ScAu3O6 (P-1) / MACE-MPA-0+D3(BJ) (machine-learned potential) (remark: doubtful) / modulus of rigidity (Hill average) 28.12 GPa / Young's modulus (Voigt–Reuss–Hill average) 76.71 GPa / Poisson's ratio (Hill) 0.364 / longitudinal wave velocity of the polycrystalline aggregate 3.876 km/s / v$_{t}$ (polycrystal) 1.793 km/s / Debye characteristic temperature from elastic data 250.1 K
Tl$_{3}$ZnAsSe$_{4}$ (P1) / TASK / effective mass of electrons 0.11 m₀
CuS2O7 (P-1) / PBEsol+SOC / magnetic moment per atom 0.10 μ_B/atom
Sn$_{2}$HfS$_{6}$ (C2/m) / rev-vdW-DF2 / volume 22.9 Å^3/atom
Pb$_{3}$Y (Pm$\bar{3}$m), in the unit cell of CaPb$_{3}$ / mBEEF (remark: doubtful) / electronic DOS in a window of about ±0.2 eV centered on the Fermi energy 0.511 states/eV per atom / average band velocity magnitude at E$_{F}$ 6.437 10⁵ m/s
CdPb$_{4}$S$_{4}$Se (R3m) / r²SCAN / hole effective mass m$_{h}$* harmonically averaged over directions 0.248 m₀
CO2 (P42/mnm), at 4 GPa / r2SCAN+rVV10 / theoretical smallest valence-to-conduction band gap at the same k-point 7.755 eV
Re$_{2}$Sc$_{2}$BC$_{2}$ (P1) / r²SCAN / electronic DOS in a window of about ±0.4 eV centered on the Fermi energy 0.378 states/eV per atom
CdSn$_{4}$PbSe$_{6}$ (P2/m) / r²SCAN / theoretical density 6.499 g cm⁻³ / mean NN distance 2.951 Å / unit-cell edge length a 7.373 Å / unit cell dimension b 4.249 Å / lattice parameter c 10.34 Å / conventional-cell β 90.14 °
SbCr2AlO6 (R3) / MACE-MPA-0+D3(BJ) (machine-learned potential) / volume 10.9 Å^3/atom
Sn$_{3}$MgN (Pm$\bar{3}$m) / PET-OMat-S (machine-learned potential) / lowest zone-center optical phonon frequency (negative if imaginary) -214.4 1/cm
Co$_{2}$MgSi (Fm$\bar{3}$m) / r²SCAN / volume 11.2 Å^3/atom
MgMnRu2 (R-3m), -1.5% biaxial strain in the (0001) plane / r²SCAN / volume 13.5 Å^3/atom
15R-ZnS, sheared by +2.25% between the [1$\bar{1}$00] and [11$\bar{2}$0] axes / M05 / theoretical bandgap energy 4.32 eV [expt.: unstrained ZnS (phase not stated): band gap 3.6 eV (300 K)]
C$_{2}$H$_{2}$N$_{2}$O (Pnma) / GW (G0W0 from HSE06) / theoretical bandgap energy 7.97 eV
PbBaCl$_{4}$ (P4/mmm) / HSE / theoretical bandgap energy 4.28 eV